DFT results

in-plane Pt diffusion along the coincidence interface between Cu(111) and Si-terminated 3C-SiC(111), 13:9 heterointerface supercell, azimuthal angle 13.9°, misfit strain of -1.4% and -1.4% accommodated in SiC / PBEsol (remark: the same calculation in r2SCAN missed its lab check; an idealized interface) / energy of the substitutional Pt above the most stable state of Pt there: 0.00 eV / energy of the pair of substitutional Pt and a vacancy on Cu sites above the most stable state of Pt there: 1.13 eV